* MgTiAl₂ in P4/mmm: r²SCAN unscreened plasma energy of free electrons 3.10 eV, least unscreened plasma energy over polarisations 2.68 eV, lowest plasmon 15.27 eV, sunlight absorbed by an opaque piece 44 %, daylight through a 10 nm film 22 %, width of hyperbolic range 0.00 eV
* Ti₅Al₂C₂N in R3̄m: r²SCAN states at the Fermi level 0.41 per eV per atom
* RbAgBeBr₄ in P2₁/m: r²SCAN + spin-orbit coupling r2SCAN gap with the coupling 3.62 eV
* NbV2Sn in P4/mmm: r²SCAN electrons per atom (filled shells, Nb 4d) 4.4, band centre from the Fermi level (filled shells, Nb 4d) -2.17 eV, electrons per atom (filled shells, V 3d) 3.9, band centre from the Fermi level (filled shells, V 3d) -1.77 eV, electrons per atom (filled shells, Sn 5s) 1.3, band centre from the Fermi level (filled shells, Sn 5s) -8.79 eV
* C₁₉H₃Cl₉N₂S₂ in P1̄: r²SCAN+rVV10 mean Bader basin volume (C) 9.2 Å³, mean Bader basin volume (H) 6.5 Å³, mean Bader basin volume (N) 14.3 Å³, mean Bader basin volume (S) 25.7 Å³, mean Bader basin volume (Cl) 27.1 Å³
* CrSnF₅ in Immm: r²SCAN+U sizes of spin moments (with spin-orbit coupling, Cr) 2.40 μB
* TbZnB₅O₁₀ in P2₁/c: r²SCAN mean Bader charge (Tb) 2.31 e, mean Bader charge (Zn) 1.42 e, mean Bader charge (B) 2.43 e, mean Bader charge (O) -1.59 e
* Sc₂InGa₂ in P4/mbm: r²SCAN volume 19.8 Å³ per atom
* Fe₄Rh in I4/m: r²SCAN wavelength (dip in reflectance) 400 nm, reflectance (dip in reflectance) 51 %
* CaAgScF₆ in P4₂nm: r²SCAN electrons per atom (filled shells, Ag 4d) 10, band centre from the valence band top (filled shells, Ag 4d) -0.70 eV, electrons per atom (filled shells, Sc 3d) 1.0, band centre from the valence band top (filled shells, Sc 3d) -4.66 eV, electrons per atom (filled shells, F 2p) 5.7, band centre from the valence band top (filled shells, F 2p) -3.98 eV
* ordered Ta₀.₇₅Nb₀.₂₅VO₅ in Pm: r²SCAN hole mass (along b) 1.2 m_e, hole mass (at 2° from the normal to the bc plane) 5.3 m_e, hole mass (at 2° from c) 25 m_e
* MgTa₆C₃S₆ in C2/m: r²SCAN resistivity times mean free path along worst axis 245 ×10⁻¹⁶ Ω m²
* Sr₃Ag₂Al₉ in Immm: r²SCAN absorption of a small sphere in water (400 to 700 nm) 12 μm²/μm³, absorption of a small sphere in water (700 to 1350 nm) 3.8 μm²/μm³
* YScZnGa in F-43m: r²SCAN unscreened plasma energy of free electrons 3.65 eV, lowest plasmon 13.62 eV, interband onset 0.39 eV, sunlight absorbed by an opaque piece 46 %, daylight through a 10 nm film 21 %, mean interband ε2 from 800 to 2500 nm 20
* Ba₂As₂Se₅ in Cc: r²SCAN+rVV10 states at the Fermi level per eV per atom of its element (Ba 5d) 0.028, states at the Fermi level per eV per atom of its element (As 4s) 0.020, states at the Fermi level per eV per atom of its element (As 4p) 0.58, states at the Fermi level per eV per atom of its element (Se 4p) 0.14
* LaCoP in I4₁md: r²SCAN plasma frequency 0.75 eV, rms Fermi velocity 1.43 ×10⁵ m/s, resistivity times mean free path 156 ×10⁻¹⁶ Ω m², lowest plasma frequency 0.55 eV, highest plasma frequency 1.04 eV, resistivity times mean free path along best axis 94.4 ×10⁻¹⁶ Ω m²
* LaPdPtIn in P3̄m1: r²SCAN width of hyperbolic range 0.00 eV, mean interband ε2 from 800 to 2500 nm 34
* CsKMo3O10 in P-1: r²SCAN + spin-orbit coupling valence spin splitting 0.00 meV, valence spin splitting coefficient α 0.00 eV Å, conduction spin splitting 0.00 meV, conduction spin splitting coefficient α 0.00 eV Å
* Sr₄CrMoO₈ in C2/m: r²SCAN+U mean Bader basin volume (Sr) 16.3 Å³, mean Bader basin volume (Cr) 7.4 Å³, mean Bader basin volume (Mo) 9.0 Å³, mean Bader basin volume (O) 13.7 Å³
* CaPd₄Ag₈ in I4/mmm: r²SCAN field gradient Vzz (Ca) 0.56 ×10²¹ V/m², field gradient's asymmetry (Ca) 0.00, quadrupole coupling size (Ca) 0.551 MHz, highest NQR line (Ca) 0.118 MHz, field gradient Vzz (Pd) -4.71 ×10²¹ V/m², field gradient's asymmetry (Pd) 0.73
* RbNpO₄ in P2₁/c: HSE06 calculated band gap 3.25 eV
* Ti₆Pd₅Zn in Cmmm: r²SCAN formation energy -0.49 eV per atom
* CoAl₂Se₄ in R3̄m: r²SCAN+rVV10 shifted to the HSE06 gap calculated onset above band gap 0.37 eV, onset of direct absorption at 10 per μm 3.19 eV, direct absorption at 589 nm 0.42 per μm, efficiency of an ideal solar cell 0.5 μm thick by direct absorption 15.9 %
* Li₄CoPoO₆ in C2: r²SCAN+U shifted to the HSE06 gap refractive index at long wavelengths 2.05, electronic permittivity 4.20, refractive index at 589 nm 2.20, birefringence at long wavelengths 0.095, birefringence at 589 nm 0.185, onset of direct absorption at 1 per μm 2.42 eV